First-principles data

| crystal | symmetry | case | functional | remark | result |
|---|---|---|---|---|---|
| cubic Ti$_3$In | Pm$\bar{3}$n | - | r2SCAN+SOC | - | DOS within ~0.4 eV of E$_F$ 1.341 states/eV per atom |
| MgSc2Se | R-3m | - | PET-OMat-S (machine-learned potential) | - | modulus of rigidity (Hill average) 30.60 GPa; VRH Young's modulus 76.56 GPa; elastic constant C$_{11}$ 104.7 GPa; elastic constant C$_{12}$ 28.12 GPa; elastic constant C$_{13}$ 33.16 GPa; elastic constant C$_{33}$ 69.51 GPa |
| orthorhombic LaYIrGa | Amm2 | (010)-oriented surface, d$_{slab}$ = 6.2 Å | BEEF-vdW | - | work function φ 3.28 eV |
| rhombohedral MgYAu$_4$Al$_2$ | R$\bar{3}$m | neutral missing Mg atom (VMg), 32-atom supercell, referenced to the pure elements | AM05 | doubtful: it includes the strain energy of another functional's geometry | defect formation energy 1.41 eV |
| β-KP$_2$SbSe$_6$ | - | neutral missing P atom (VP) (site 2 of 2), periodic cell with 40 atoms | EV93 | - | net spin magnetisation per cell 1 Bohr magnetons; maximum local spin moment 0.355 Bohr magnetons |
| NaHgPS4 | I-4 | - | HSE | - | theoretical E$_g$ (direct) 3.787 eV; hole conductivity effective mass (directional harmonic mean) 1.466 mₑ |
| monoclinic SrCa$_3$Pt$_8$ | Cm | substitutional Ba on the Ca site (BaCa) (next to 1 Ca, 12 Pt and 3 Sr), 1 out of 9 | HSE | - | DOS within ~0.4 eV of E$_F$ 0.459 states/eV per atom |
| orthorhombic Pd$_3$Ag$_5$ | Cmmm | neutral antisite Pd on the Ag sublattice (PdAg) (site 3 of 3), periodic cell with 32 atoms | r²SCAN | - | mean outward displacement of first-shell atoms from the defect site -0.016 angstrom; largest displacement magnitude among host-lattice atoms 0.025 angstrom |
| monoclinic Mn$_2$Fe$_3$PtNi$_2$ | Pm | - | GGA-PBEsol | doubtful: a reported test of magnetic order or of stability may not show what is said of it | maximum local spin moment 2.533 Bohr magnetons |
| Zr3SSe4Te | P3m1 | P substituting for S, 1 in 4 | HSE06+D3(BJ) | - | substitution energy 2.22 eV |
| HfTeH2 | R3m | - | GGA-PBEsol | - | theoretical E$_{LUMO}$ − E$_{HOMO}$ 0.120 eV |
| monoclinic GaAl$_7$P$_7$As | Cm | - | HSE | doubtful: it includes the strain energy of another functional's geometry | E$_f$ -0.69 eV atom⁻¹ |
| monoclinic Ga$_4$Al$_2$AsSb$_5$ | C2 | (100)-oriented surface, d$_{slab}$ = 12.8 Å | r2SCAN+D3(BJ)-ATM | - | E$_{vac}$ − E$_{VBM}$ 4.89 eV |
| tetragonal ZnSiSb$_2$ | I$\bar{4}$2d | - | GGA-PBEsol | - | lowest optical phonon frequency at Γ (imaginary shown as negative) 52.61 cm-1 |
| tetragonal Sr$_2$PdPt$_3$Sb$_4$ | P$\bar{4}$m2 | - | DFT-LDA | - | DOS within ~0.4 eV of E$_F$ 0.478 states/eV per atom |
| tetragonal BaSr$_2$GaO$_4$F | I4/mcm | substitutional P on the O site (PO), 1 out of 16 | r2SCAN+rVV10 | - | theoretical widest gap in the density of states around E$_F$ 2.309 eV; theoretical E$_{LUMO}$ − E$_{HOMO}$ 1.326 eV |
| ScZrSi | P31m | Al substituting for Si (next to 6 Sc and 3 Zr), 1 in 18 | r²SCAN | - | DOS within ~0.4 eV of E$_F$ 0.990 states/eV per atom |
| monoclinic Nb$_4$RuIrCo$_6$ | P2/m | - | r²SCAN | - | mean atomic volume 13.2 A^3/atom |
| monoclinic Ge$_{10}$Si$_5$C | Pm | substitutional In on the Ge site (InGe) (site 3 of 10), 1 out of 20 | r²SCAN | - | unit-cell parameter a 6.699 angstrom; cell length b 3.833 angstrom; c lattice constant 12.86 angstrom; avg. dopant–NN distance 2.224 angstrom; relative change in volume per atom 1.469 % |
| orthorhombic CaTi$_2$In$_2$Ga$_2$ | Imm2 | - | r2SCAN+SOC | - | mean atomic volume 20.0 A^3/atom |
| tetragonal Ca$_3$Pt$_4$Ga$_4$ | I$\bar{4}$2m | neutral missing Ca atom (VCa) (site 1 of 2), 33-atom supercell, referenced to the pure elements | HSE | doubtful: it includes the strain energy of another functional's geometry | defect formation energy 2.59 eV |
| tetragonal Mg$_2$Au$_9$Zn | P4/mmm | neutral missing Au atom (VAu) (site 1 of 4), 24-atom supercell, referenced to the pure elements | HSE | doubtful: it includes the strain energy of another functional's geometry | defect formation energy 0.39 eV |
| hexagonal W$_3$MoSe$_4$Te$_4$ | P$\bar{6}$m2 | neutral antisite Se on the Mo sublattice (SeMo), periodic cell with 48 atoms | RS-DDH | doubtful: the run may have ended in a false, metastable or unconverged electronic or spin state | theoretical E$_{LUMO}$ − E$_{HOMO}$ 0.000 eV; net spin magnetisation per cell 0.500 Bohr magnetons; maximum local spin moment 0.096 Bohr magnetons |
| rhombohedral InAl$_3$PAs$_3$ | R3m | (11$\bar{2}$0)-oriented surface, d$_{slab}$ = 8.1 Å | HSE | - | average nearest-neighbor distance 2.421 angstrom; film thickness measured between the outermost atomic centers 6.739 angstrom; shortest interatomic distance 2.325 angstrom |